Computed values

With HSE06, we obtain for the point defect Pd_{Zr} in m-ZrO2 (charge +1, spin 1/2, about C1 symmetry, nucleus: O with 3 Zr at 2.03 to 2.18 Å, 2.99 Å from the atom with the most spin) (remark: a lower, rearranged state exists) a p contribution to the site's PAW-sphere spin magnetisation of 0.020 electrons.

With HSE06, we obtain for the Ca_{Hf}–N_{O} center in baddeleyite-type HfO2 (charge +1, spin 1, on the O site with 3 Hf at a mean 2.08 Å, about C1 symmetry, nucleus: O with 4 Hf at 2.13 to 2.28 Å, 2.54 Å from the atom with the most spin) a p contribution to the site's PAW-sphere spin magnetisation of 0.014 electrons.